the MoSi2/Si (111) contact, with Au segregation was studied in r2SCAN meta-GGA, where its interfacial energy γ equals 1.53 J m⁻².
Within r²SCAN+rVV10 with HSE06 band edges, cubic Cs2TeCl6 (100) covered by monoclinic YTaO4 (001) is found to have a VBO (YTaO4 − Cs2TeCl6) of -1.24 eV and a CBO (YTaO4 − Cs2TeCl6) of 1.20 eV.
Within r²SCAN+rVV10 with HSE06 band edges, P4/mmm NbRu(101) on F-43m NbRuSb(110) (remark: this method failed a lab check: a barrier's change between two metals on one substrate) is found to have a barrier height ΦBn of 0.08 eV and a barrier height ΦBp of 0.91 eV.
a solid solution of scandium in iridium at a temperature of 750 K was studied in r2SCAN meta-GGA, where its free energy of grain boundary segregation equals -0.555 eV, its strongest segregation energy equals -0.839 eV and its excess volume per solute atom equals 3.043 Å3.
Within r²SCAN+rVV10, tetragonal Nb4O5 (101) on a D0a Cu3Al (001) substrate is found to have a W_sep of 1.83 J m⁻², a shortest film–substrate distance of 1.87 Å and a contact potential difference (CPD) of -0.94 eV.
cubic InP (100) covered by cubic NaBr (100) was studied in r²SCAN+rVV10 with HSE06 band edges, where its VBO (NaBr − InP) equals -2.77 eV and its CBO (NaBr − InP) equals 1.18 eV.
monoclinic HfSe3 (101) on a cubic AlAs (100) substrate was studied in r²SCAN+rVV10, where its W_sep equals 0.95 J m⁻², its shortest film–substrate distance equals 2.43 Å and its interfacial dipole equals -0.70 eV.
the interface between crystalline CrMo and Al2O3, interfacial oxygen 2 nm⁻² was studied in r2SCAN meta-GGA (remark: a learned potential made the glass; this method failed its lab check), where its effective gate work function φm,eff equals 4.212 eV.
Within r²SCAN+rVV10, hexagonal NbN (10-10) on a monoclinic MgGeO3 (110) substrate is found to have a shortest film–substrate distance of 2.19 Å and an interfacial dipole of 0.40 eV.
Within r²SCAN with hybrid band edges, amorphous Al0.9Sc0.1O1.5 on 4H-SiC (remark: a learned potential made the glass) is found to have a valence band offset (hole barrier) of 2.749 eV.
hexagonal AgCoO2 (10-10) covered by tetragonal InGaP2 (100) [zincblende (110)] was studied in r²SCAN+rVV10 with HSE06 band edges, where its VBO (InGaP2 − AgCoO2) equals 0.86 eV and its CBO (InGaP2 − AgCoO2) equals -0.15 eV.
Within r²SCAN+rVV10 with HSE06 band edges, monoclinic Cu2GeSe3 (010) covered by orthorhombic MoO3 (100) is found to have a VBO (MoO3 − Cu2GeSe3) of -2.72 eV and a CBO (MoO3 − Cu2GeSe3) of 0.00 eV.